Computed values

Formula  Space group  Theory  Result
TaSb3O8  P1  r²SCAN + spin-orbit coupling  energy separation of the spin-split valence bands 3 meV; spin splitting Δ_CB 0.00 meV; spin-splitting coefficient α_CB 0.10 eV Å
C6H4O2NBr  #2  hybrid DFT (HSE06)  calculated electronic band gap 3.32 eV